Computed values

Q: What does RPBE//rev-vdW-DF2 give for the reaction MoCp2Cl2* → Mo(cyclo[CCHCHCHCH])CpCl2* + H* on Mo(110) precovered with 11.4 H per nm² (in-plane cell area 1.75 nm²) (remark: it binds differently on the clean surface)?
A: The ΔE_TS relative to the clean surface (gas-phase reference for both) is 1.21 eV.